With r²SCAN, we obtain for rutile MgF₂ (in the CoF₂ lattice) a bulk modulus K of 79 GPa. Experiment gives unstrained MgF2 (P42/mnm) a bulk modulus of 101.9 GPa (adiabatic).